r²SCAN+rVV10 run on bare TiN(100) surface, reaction [C2H3O2]* + MoF6 → F* + [C2H3O2]MoF5* at a full inhibitor layer of acetic acid (bound by AcOH → C2H3O2* + ½ H2; 5.6 per nm²), less one molecule per cell,, 1.78 nm² of surface per supercell finished: transition-state Bader charge of the reacting Ti atom = 2.08 e, transition-state Bader charge of the reacting O atom = -1.26 e, transition-state Bader charge of the reacting Mo atom = 2.73 e, transition-state Bader charge of the reacting F atom = -0.64 e